DFT results

Task: estimate the r2SCAN+rVV10 with HSE06 band edges result for Pb_W in 2H-tungsten(IV) sulfide (P63/mmc) (remark: spin-orbit coupling matters here, and is left out).
Answer: E(-2/-1) - E_VBM 1.04 eV and E_CBM - E(-2/-1) 0.54 eV